SrIrPdGa₂ intermetallic (No. 129) by DFT (r2SCAN) => modulus of rigidity 21.2 GPa, modulus of elasticity 59.7 GPa, Poisson's ratio ν 0.41, ρ 9.00 g/cc, inverse volume compressibility 106 GPa, universal elastic anisotropy index 2.2
Sr₃ScTa₂O₉ (strontium scandium tantalum oxide) (No. 164) by DFT (r2SCAN) => modulus of rigidity 95.4 GPa, modulus of elasticity 243 GPa, Poisson's ratio ν 0.27, ρ 6.82 g/cc, inverse volume compressibility 177 GPa, universal elastic anisotropy index 0.33
Y6PN2S3 (C2/m) by DFT (r2SCAN) => modulus of rigidity 74.9 GPa, modulus of elasticity 183 GPa, Poisson's ratio ν 0.22, ρ 4.95 g/cc, inverse volume compressibility 109 GPa, universal elastic anisotropy index 0.34
TiW7 (R-3m) by DFT (r2SCAN) => modulus of rigidity 138 GPa, modulus of elasticity 357 GPa, Poisson's ratio ν 0.30, ρ 17.5 g/cc, inverse volume compressibility 291 GPa, universal elastic anisotropy index 0.06
Ba₆Te₅S (No. 12) by r²SCAN+rVV10 => modulus of rigidity 19.6 GPa, modulus of elasticity 49.3 GPa, Poisson's ratio ν 0.26, ρ 5.00 g/cc, inverse volume compressibility 33.9 GPa, universal elastic anisotropy index 1.4
Sc₄Pt₃Au intermetallic (No. 166) by DFT (r2SCAN) => modulus of rigidity 44.8 GPa, modulus of elasticity 122 GPa, Poisson's ratio ν 0.36, ρ 11 g/cc, inverse volume compressibility 141 GPa, universal elastic anisotropy index 0.03
Ag₂₅Bi₃O₁₈ (silver bismuth oxide) (No. 147) by DFT (r2SCAN) => modulus of rigidity 12.8 GPa, modulus of elasticity 36.6 GPa, Poisson's ratio ν 0.43, ρ 8.21 g/cc, inverse volume compressibility 84.0 GPa, universal elastic anisotropy index 0.63
SrLa₃Au₄ intermetallic (No. 123) by DFT (r2SCAN) => modulus of rigidity 21.6 GPa, modulus of elasticity 58.4 GPa, Poisson's ratio ν 0.35, ρ 9.94 g/cc, inverse volume compressibility 65.1 GPa, universal elastic anisotropy index 0.02
BaCuGe₃ (barium copper germanide) (No. 107) by DFT (r2SCAN) => modulus of rigidity 41.2 GPa, modulus of elasticity 102 GPa, Poisson's ratio ν 0.24, ρ 6.56 g/cc, inverse volume compressibility 65.4 GPa, universal elastic anisotropy index 0.22
LaNi₂Ga intermetallic (No. 166) by DFT (r2SCAN) => modulus of rigidity 31.5 GPa, modulus of elasticity 84.7 GPa, Poisson's ratio ν 0.35, ρ 7.43 g/cc, inverse volume compressibility 91.2 GPa, universal elastic anisotropy index 1.6
Ta₅B₂P (No. 140) by DFT (r2SCAN) => modulus of rigidity 184 GPa, modulus of elasticity 450 GPa, Poisson's ratio ν 0.22, ρ 14.6 g/cc, inverse volume compressibility 267 GPa, universal elastic anisotropy index 0.04
Ca2RhIr3Sn4 (P-4m2) by DFT (r2SCAN) => modulus of rigidity 25.6 GPa, modulus of elasticity 71.5 GPa, Poisson's ratio ν 0.40, ρ 9.56 g/cc, inverse volume compressibility 116 GPa, universal elastic anisotropy index 0.40
La3Rh2Ir7 (R-3m) by DFT (r2SCAN) => modulus of rigidity 60.1 GPa, modulus of elasticity 164 GPa, Poisson's ratio ν 0.36, ρ 14.8 g/cc, inverse volume compressibility 196 GPa, universal elastic anisotropy index 0.77
Y₂Ni₁₆Al intermetallic (No. 160) by DFT (r2SCAN) => modulus of rigidity 82.6 GPa, modulus of elasticity 214 GPa, Poisson's ratio ν 0.29, ρ 8.10 g/cc, inverse volume compressibility 172 GPa, universal elastic anisotropy index 0.10
C₆H₁₆Cl₄N₂Pb (No. 14) by r²SCAN+rVV10 => modulus of rigidity 5.5 GPa, modulus of elasticity 14.9 GPa, Poisson's ratio ν 0.35, ρ 2.28 g/cc, inverse volume compressibility 16.6 GPa, universal elastic anisotropy index 0.92
Ca₈Mg₂Ni intermetallic (No. 12) by DFT (r2SCAN) => modulus of rigidity 9.4 GPa, modulus of elasticity 24.7 GPa, Poisson's ratio ν 0.32, ρ 1.90 g/cc, inverse volume compressibility 22.6 GPa, universal elastic anisotropy index 0.97
YMg₅Pt₂ intermetallic (No. 71) by DFT (r2SCAN) => modulus of rigidity 28.7 GPa, modulus of elasticity 75.9 GPa, Poisson's ratio ν 0.32, ρ 5.99 g/cc, inverse volume compressibility 70.4 GPa, universal elastic anisotropy index 1.3
GdPdAl intermetallic (No. 189) by DFT (r2SCAN) => modulus of rigidity 35.2 GPa, modulus of elasticity 94.2 GPa, Poisson's ratio ν 0.34, ρ 7.97 g/cc, inverse volume compressibility 96.4 GPa, universal elastic anisotropy index 0.45
Pd₄Ag₃Ga intermetallic (No. 139) by DFT (r2SCAN) => modulus of rigidity 36.7 GPa, modulus of elasticity 101 GPa, Poisson's ratio ν 0.38, ρ 10.9 g/cc, inverse volume compressibility 144 GPa, universal elastic anisotropy index 4.2
BaAlSiF (No. 129) by DFT (r2SCAN) => modulus of rigidity 30.9 GPa, modulus of elasticity 78.1 GPa, Poisson's ratio ν 0.26, ρ 4.02 g/cc, inverse volume compressibility 54.5 GPa, universal elastic anisotropy index 0.23
SrPtGa₂ intermetallic (No. 63) by DFT (r2SCAN) => modulus of rigidity 29.1 GPa, modulus of elasticity 77.5 GPa, Poisson's ratio ν 0.33, ρ 8.02 g/cc, inverse volume compressibility 75.3 GPa, universal elastic anisotropy index 0.47
Na2OsO5 (Cc) by DFT (r2SCAN) => modulus of rigidity 13.6 GPa, modulus of elasticity 35.9 GPa, Poisson's ratio ν 0.32, ρ 4.70 g/cc, inverse volume compressibility 30.2 GPa, universal elastic anisotropy index 1.5
cubic PbHfO3 (Pm-3m) by DFT (r2SCAN) => modulus of rigidity 93.9 GPa, modulus of elasticity 240 GPa, Poisson's ratio ν 0.28, ρ 10.2 g/cc, inverse volume compressibility 179 GPa, universal elastic anisotropy index 0.31; vs experimental value: PbHfO3 (orthorhombic perovskite, Pbam): bulk modulus 142 GPa
FeSnSbO₆ (No. 102) by r²SCAN+U => modulus of rigidity 102 GPa, modulus of elasticity 264 GPa, Poisson's ratio ν 0.29, ρ 6.34 g/cc, inverse volume compressibility 205 GPa, universal elastic anisotropy index 1.4
Zr₄BS₃ (No. 65) by DFT (r2SCAN) => modulus of rigidity 70.7 GPa, modulus of elasticity 180 GPa, Poisson's ratio ν 0.27, ρ 5.61 g/cc, inverse volume compressibility 130 GPa, universal elastic anisotropy index 1.1
ScFeRh2 (Fm-3m) by DFT (r2SCAN) => modulus of rigidity 74.9 GPa, modulus of elasticity 197 GPa, Poisson's ratio ν 0.31, ρ 8.57 g/cc, inverse volume compressibility 175 GPa, universal elastic anisotropy index 0.04
Sr₁₂Bi₄PN₃ (No. 229) by r²SCAN+rVV10 => modulus of rigidity 35.8 GPa, modulus of elasticity 84.6 GPa, Poisson's ratio ν 0.18, ρ 5.38 g/cc, inverse volume compressibility 44.5 GPa, universal elastic anisotropy index 0.11
La3Mg3IrAu2 (P-62m) by DFT (r2SCAN) => modulus of rigidity 20.0 GPa, modulus of elasticity 54.5 GPa, Poisson's ratio ν 0.36, ρ 8.08 g/cc, inverse volume compressibility 65.9 GPa, universal elastic anisotropy index 0.38
Ni₉GaSb₂ (nickel gallium antimonide) (No. 123) by DFT (r2SCAN) => modulus of rigidity 87.8 GPa, modulus of elasticity 229 GPa, Poisson's ratio ν 0.30, ρ 9.67 g/cc, inverse volume compressibility 194 GPa, universal elastic anisotropy index 0.17
Mg₅Au₄Zn₄ intermetallic (No. 87) by DFT (r2SCAN) => modulus of rigidity 22.4 GPa, modulus of elasticity 61.7 GPa, Poisson's ratio ν 0.37, ρ 8.38 g/cc, inverse volume compressibility 82.2 GPa, universal elastic anisotropy index 1.6
AuSnAs (gold tin arsenide) (No. 5) by r²SCAN+rVV10 => modulus of rigidity 29.3 GPa, modulus of elasticity 75.9 GPa, Poisson's ratio ν 0.30, ρ 8.86 g/cc, inverse volume compressibility 44.6 GPa, universal elastic anisotropy index 4.2
Mg₂AuAs (magnesium gold arsenide) (No. 38) by DFT (r2SCAN) => modulus of rigidity 28.1 GPa, modulus of elasticity 74.8 GPa, Poisson's ratio ν 0.33, ρ 6.89 g/cc, inverse volume compressibility 72.6 GPa, universal elastic anisotropy index 1.2